crystal & system & functional & energy relative to the Imm2 structure [meV/atom] \\
\hline
6H-CSi & input structure: variant 1 in space group P63mc & PET-MAD-S 1.6 (machine-learned potential) & -676.6 \\